Computed values

Calculations on amorphous 35.2In2O3-31ZnO-28.2SnO2-5.6Ga2O3 (mol%) with r2SCAN+rVV10 (remark: a learned potential made the glass) yield a gravimetric density of 6.467 g/cm3, an elastic modulus (E) of 108.601 GPa, a mean number of nearest neighbours around a cation of 5.303, an average bond length of 2.091 Å and a formation energy of -1.756 eV atom⁻¹.
With r2SCAN+rVV10, we obtain for a-Si0.54La0.4B0.06O0.979N0.527 (remark: a learned potential made the glass) a mean Born charge of B of 1.97 e, a mean Born charge of La of 4.02 e, a mean Born charge of N of -2.49 e, a mean Born charge of O of -2.16 e and a mean Born charge of Si of 3.16 e.